A sheet of MoSe2 was studied in optB86b-vdW, where its lowest optical phonon at the zone centre (negative if imaginary) equals 164.1 cm⁻¹. NaLaO2 [R-3m] was studied in DFT-PBE (remark: doubtful), where its lowest optical phonon at the zone centre (negative if imaginary) equals 113.7 cm⁻¹. Within MACE-MPA-0 (machine-learned potential), RhCo3 [Cmmm] is found to have a lowest optical phonon at the zone centre (negative if imaginary) of 76.98 cm⁻¹. Within PET-MAD-S 1.6 (machine-learned potential), Ba$_{2}$ZrTiO$_{6}$ [P4/mmm, #123] (ε$_{biax}$ = +0.5% in the (100) plane) is found to have a lowest optical phonon at the zone centre (negative if imaginary) of -298.2 cm⁻¹. LuCu$_{2}$Li [Fm$\bar{3}$m, #225] was studied in PET-OMAD-S (machine-learned potential), where its lowest optical phonon at the zone centre (negative if imaginary) equals 92.44 cm⁻¹. cooperite (PtS) was studied in GFN1-xTB (tight binding) (remark: doubtful: it relaxed to a cell whose proportions differ from the given one's by over 8%), where its lowest optical phonon at the zone centre (negative if imaginary) equals 76.38 cm⁻¹. Within rVV10, HfSSe [P3m1, #156] (uniaxial strain ε = +2% along [11$\bar{2}$0]) is found to have a lowest optical phonon at the zone centre (negative if imaginary) of 93.62 cm⁻¹. CdZn$_{3}$S$_{2}$Se$_{2}$ [R3m, #160] (ε$_{biax}$ = +1.2% in the (11$\bar{2}$0) plane) was studied in DFT-PBEsol, where its lowest optical phonon at the zone centre (negative if imaginary) equals 38.56 cm⁻¹. VGeSi [I4mm, #107] was studied in PET-OMat-S (machine-learned potential), where its lowest optical phonon at the zone centre (negative if imaginary) equals 201.2 cm⁻¹. Zn2Cl3Br [P-6m2] was studied in DFT-PBE, where its lowest optical phonon at the zone centre (negative if imaginary) equals -25.77 cm⁻¹. cubic SrHfO$_{3}$ was studied in DFT-PBEsol (remark: doubtful), where its lowest optical phonon at the zone centre (negative if imaginary) equals -32.94 cm⁻¹. Within PBEsol+U, Pb$_{2}$ZrTiO$_{6}$ [Pmm2, #25] (Pmm2 starting configuration) is found to have a lowest optical phonon at the zone centre (negative if imaginary) of 40.46 cm⁻¹. Cd$_{2}$Zr$_{2}$P$_{3}$Cl$_{3}$ [C2/m, #12] was studied in SevenNet-0+D3(BJ) (machine-learned potential), where its lowest optical phonon at the zone centre (negative if imaginary) equals 31.11 cm⁻¹. PdGeAs [F$\bar{4}$3m, #216] was studied in DFT (LDA), where its lowest optical phonon at the zone centre (negative if imaginary) equals 136.0 cm⁻¹. TiW [Cmmm, #65] (ε$_{biax}$ = +2% in the (010) plane) was studied in PET-OMAD-S (machine-learned potential), where its lowest optical phonon at the zone centre (negative if imaginary) equals 122.1 cm⁻¹. Within GFN1-xTB (tight binding), InGaPAs [P3m1, #156] (ε$_{biax}$ = +1.2% in the (0001) plane) is found to have a lowest optical phonon at the zone centre (negative if imaginary) of 40.50 cm⁻¹.